We ran r2SCAN on CaLa2PtAl3Ge2 (Amm2) and found that its electron-phonon coupling constant λ is 0.878 and its mean free path l_e of conduction electrons at 300 K is 2.733 nm. We ran PBEsol on HfW2ZrSi4 (No. 6) (remark: doubtful) and found that its electron-phonon coupling constant λ is 0.167 and its mean free path l_e of conduction electrons at 300 K is 10.83 nm.